First-principles data

Ge3Si (P-3m1), -1% biaxial strain in the (11-20) plane; DFT-LDA; lattice parameter a 3.900 Å; cell parameter along the c axis 12.81 Å; mass density 4.803 g/cm³; mean distance to the closest neighbouring atom 2.386 Å; shortest Ge–neighbor distance in the first coordination shell 2.379 Å; longest Ge bond length in the first coordination shell 2.429 Å